DFT results

Within r2SCAN, rhombohedral YTi6Ge4 (R-3m) is found to have an average spin moment per Ti atom including induced moments of 1.02 μB.